Simulation summary

Boltzmann equation in PET-MAD, on a structure that the potential relaxed and DFT didn't gives monoclinic La5B2N6 in C2/m (temperature: 300) a mean width of the phonons, as a share of their frequency, at 300 K by the Boltzmann equation in a learned potential of 2.22 %, a share of the lattice thermal conductivity that is tunnelling between modes at 300 K by the Boltzmann equation in a learned potential of 5.45 %, a share of the heat-carrying phonons' scattering that is by four-phonon collisions at 300 K by the Boltzmann equation in a learned potential of 7.5 % and a free path beyond which half of the heat is carried at 300 K by the Boltzmann equation in a learned potential of 44.0 nm. Boltzmann equation in PET-OMat, on a structure that the potential relaxed and DFT didn't gives orthorhombic K3Ni2O4 in Cmcm (temperature: 300) a mean width of the phonons, as a share of their frequency, at 300 K by the Boltzmann equation in a learned potential of 3.00 %, a share of the lattice thermal conductivity that is tunnelling between modes at 300 K by the Boltzmann equation in a learned potential of 15.00 %, a share of the heat-carrying phonons' scattering that is by four-phonon collisions at 300 K by the Boltzmann equation in a learned potential of 13.0 % and a free path beyond which half of the heat is carried at 300 K by the Boltzmann equation in a learned potential of 6.3 nm. Boltzmann equation in PET-OMat, on a structure that the potential relaxed and DFT didn't gives tetragonal Gd2ReO5 in P4/n (temperature: 300) a mean width of the phonons, as a share of their frequency, at 300 K by the Boltzmann equation in a learned potential of 3.39 %, a share of the lattice thermal conductivity that is tunnelling between modes at 300 K by the Boltzmann equation in a learned potential of 21.37 %, a share of the heat-carrying phonons' scattering that is by four-phonon collisions at 300 K by the Boltzmann equation in a learned potential of 7.9 % and a free path beyond which half of the heat is carried at 300 K by the Boltzmann equation in a learned potential of 15.2 nm. Boltzmann equation in PET-MAD, on a structure that the potential relaxed and DFT didn't gives Ge5Te6 in R-3m (temperature: 300, grain: 20) a mean width of the phonons, as a share of their frequency, at 300 K by the Boltzmann equation in a learned potential of 1.99 %, a share of the lattice thermal conductivity that is tunnelling between modes at 300 K by the Boltzmann equation in a learned potential of 10.54 %, a share of the heat-carrying phonons' scattering that is by four-phonon collisions at 300 K by the Boltzmann equation in a learned potential of 14.0 % and a free path beyond which half of the heat is carried at 300 K by the Boltzmann equation in a learned potential of 14.2 nm. Boltzmann equation in PET-MAD, on a structure that the potential relaxed and DFT didn't predicts that monoclinic Ca6OS5 in C2/m (temperature: 300) has a mean width of the phonons, as a share of their frequency, at 300 K by the Boltzmann equation in a learned potential of 16.53 %. Boltzmann equation in PET-OMat, on a structure that the potential relaxed and DFT didn't gives triclinic Li3Ni5O10 in P1 (temperature: 300, grain: 50) a mean width of the phonons, as a share of their frequency, at 300 K by the Boltzmann equation in a learned potential of 3.23 %, a share of the lattice thermal conductivity that is tunnelling between modes at 300 K by the Boltzmann equation in a learned potential of 15.94 % and a share of the heat-carrying phonons' scattering that is by four-phonon collisions at 300 K by the Boltzmann equation in a learned potential of 4.5 %. Boltzmann equation in PET-OMat, on a structure that the potential relaxed and DFT didn't predicts that tetragonal FeCrTeO6 in P42nm (temperature: 300) has a mean width of the phonons, as a share of their frequency, at 300 K by the Boltzmann equation in a learned potential of 0.84 %, a share of the lattice thermal conductivity that is tunnelling between modes at 300 K by the Boltzmann equation in a learned potential of 1.43 %, a share of the heat-carrying phonons' scattering that is by four-phonon collisions at 300 K by the Boltzmann equation in a learned potential of 2.9 % and a free path beyond which half of the heat is carried at 300 K by the Boltzmann equation in a learned potential of 83.5 nm. Boltzmann equation in PET-OMat, on a structure that the potential relaxed and DFT didn't gives tetragonal NdMnO4 in I41/amd (temperature: 300) a mean width of the phonons, as a share of their frequency, at 300 K by the Boltzmann equation in a learned potential of 2.10 %, a share of the lattice thermal conductivity that is tunnelling between modes at 300 K by the Boltzmann equation in a learned potential of 4.00 %, a share of the heat-carrying phonons' scattering that is by four-phonon collisions at 300 K by the Boltzmann equation in a learned potential of 7.0 % and a free path beyond which half of the heat is carried at 300 K by the Boltzmann equation in a learned potential of 34.7 nm. Boltzmann equation in PET-OMat, on a structure that the potential relaxed and DFT didn't gives trigonal NiSnBr6 in P-31c (temperature: 300) a mean width of the phonons, as a share of their frequency, at 300 K by the Boltzmann equation in a learned potential of 3.08 %, a share of the lattice thermal conductivity that is tunnelling between modes at 300 K by the Boltzmann equation in a learned potential of 3.92 %, a share of the heat-carrying phonons' scattering that is by four-phonon collisions at 300 K by the Boltzmann equation in a learned potential of 7.5 % and a free path beyond which half of the heat is carried at 300 K by the Boltzmann equation in a learned potential of 44.3 nm. Boltzmann equation in PET-MAD, on a structure that the potential relaxed and DFT didn't predicts that tetragonal ordered Mg0.2Hg0.8Te in I-4m2 (temperature: 300) has a mean width of the phonons, as a share of their frequency, at 300 K by the Boltzmann equation in a learned potential of 5.09 %, a share of the lattice thermal conductivity that is tunnelling between modes at 300 K by the Boltzmann equation in a learned potential of 7.48 %, a share of the heat-carrying phonons' scattering that is by four-phonon collisions at 300 K by the Boltzmann equation in a learned potential of 40.2 % and a free path beyond which half of the heat is carried at 300 K by the Boltzmann equation in a learned potential of 61.8 nm. Boltzmann equation in PET-OMat, on a structure that the potential relaxed and DFT didn't predicts that CuTiO3 in P-1 (temperature: 300) has a mean width of the phonons, as a share of their frequency, at 300 K by the Boltzmann equation in a learned potential of 3.31 %, a share of the lattice thermal conductivity that is tunnelling between modes at 300 K by the Boltzmann equation in a learned potential of 6.30 %, a share of the heat-carrying phonons' scattering that is by four-phonon collisions at 300 K by the Boltzmann equation in a learned potential of 6.4 % and a free path beyond which half of the heat is carried at 300 K by the Boltzmann equation in a learned potential of 43.7 nm. Boltzmann equation in PET-OMat, on a structure that the potential relaxed and DFT didn't gives monoclinic Na2CuFeO4 in P2/m (temperature: 300) a mean width of the phonons, as a share of their frequency, at 300 K by the Boltzmann equation in a learned potential of 12.56 %.